## Sr5CaO6 (C2/m)
r2SCAN results
enthalpy of formation: -3.01 eV/atom